Computed values

r2SCAN meta-GGA run on TiNiGe (space group Pnma) finished: formation energy = -0.71 eV per atom